1. a-HfO2 slab with 6.7 surface OH per nm², tetrakis(dimethylamido)hafnium adsorbed on a full inhibitor layer of CF3COOH (bound by CF3COOH + OH* → C2O2F3* + H2O; 4.2 per nm²), less one molecule per cell,, 1.19 nm² cell: transition-state theory on ωB97M-V//r²SCAN+rVV10 (remark: not checked against measurements; one patch of a glass that a learned potential made; with estimated vibrations) Arrhenius activation energy of molecular desorption at 250 °C 0.90 eV, log10 of the rate constant for non-dissociative desorption in s⁻¹ at 150 °C 8.3, log10 of the rate constant for non-dissociative desorption in s⁻¹ at 250 °C 10.4, log10 of the rate constant for non-dissociative desorption in s⁻¹ at 350 °C 11.8